We ran transition-state theory on r2SCAN+rVV10 on (cyclopentadienyl)tris(dimethylamido)hafnium adsorbed on SiO2 (amorphous, dried, strained exposed Si, 1.4 free OH/nm²) (surface cell area 1.45 nm², p = 10 Pa) (remark: not checked against measurements; one patch of a glass that a learned potential made; the adsorbed molecule has a nearly broken bond; the slab has a lower form) and found that its base-10 logarithm of the equilibrium fractional coverage of the intact adsorbate at 250 °C, without reactions is 0.0.